When 2H delafossite AgInO$_2$ is calculated with PET-MAD-S 1.6 (machine-learned potential), the compression modulus is 119 GPa.

When tetragonal ordered FeRu$_2$In$_{0.5}$Ga$_{0.5}$ (P4/mmm) is calculated with LDA, the volume is 13 Å³ per atom.

When FeCo3 (Pmmn) is calculated with GGA-PBEsol (remark: doubtful: the run may have ended in a false, metastable or unconverged electronic or spin state), the formation enthalpy is 0.1 eV per atom.

We ran LDA on SiSeS (Pm) (remark: doubtful: it includes the strain energy of another functional's geometry) and found that its formation enthalpy is -0.5 eV per atom.

We ran N12 on monoclinic Mo$_3$Ti$_5$C$_2$N$_2$ (C2) (remark: doubtful: it includes the strain energy of another functional's geometry) and found that its formation enthalpy is -0.7 eV per atom.

We ran MACE-MPA-0 (machine-learned potential) on trigonal Au$_2$ScYSi$_2$ (P3m1) (at 8 GPa) and found that its volume is 18 Å³ per atom.

We ran HSE on orthorhombic cesium tetrafluoromanganate(II) (Fmmm) and found that its magnetic moment is 0.0 μ_B/atom.

We ran HSE on IrCo6Ni5 (Cmmm) (+3% uniaxial strain along [001]) and found that its magnetic moment is 1.4 μ_B/atom.